DFT results

Calculations on calcite-type FeBO3 (+1.6% uniaxial strain along [0001], other dimensions held) with DFT-r2SCAN (remark: not the ground state) yield an average nearest-neighbor distance ⟨dNN⟩ of 1.514 Å, a shortest center-to-vertex distance in the O coordination polyhedron of 1.381 Å and a longest O–X distance (X = first-shell neighbor) of 1.381 Å. Calculations on AlBNP in #156 (on the lattice of GaBNP) with PBE+D3(BJ) yield an average nearest-neighbor distance ⟨dNN⟩ of 1.905 Å and an average first-shell bond length around the Al site of 2.090 Å. With DFT-PBEsol, we obtain for TiOHCl in #25 (+1.6% biaxial strain in the (001) plane, other dimensions held) an average nearest-neighbor distance ⟨dNN⟩ of 1.657 Å, a shortest center-to-vertex distance in the H coordination polyhedron of 0.994 Å and a longest H–X distance (X = first-shell neighbor) of 0.994 Å. Calculations on YLuSi2O7 in C2 (on the lattice of LuScSi2O7) with DFT-r2SCAN yield an average nearest-neighbor distance ⟨dNN⟩ of 1.708 Å and an average nearest-neighbor distance at the 6-coordinate Y site of 2.223 Å.